Computed values

Calculations on Sc<sub>3</sub>AsO<sub>6</sub> [#199] with r²SCAN yield a high-frequency dielectric constant ε<sub>∞</sub> of 4.66. With PBEsol, quasi-harmonic to first order, we obtain for CaAlAcO<sub>4</sub> [#107] a mean linear thermal expansivity at room temperature calculated with the PBEsol functional of 10.6 ppm/°C, a PBEsol mean coefficient of linear thermal expansion (CLTE) between 300 and 1000 K of 11.9 ppm/°C and a thermodynamic Gruneisen parameter γ<sub>th</sub> from PBEsol at room temperature of 1.83. Calculations on NaSi<sub>2</sub>BO<sub>6</sub> [#88] with r²SCAN yield a static dielectric constant ε<sub>0</sub> of 8. Calculations on Na3HO [R3c] with HSE yield a calculated electronic band gap of 3.9 eV.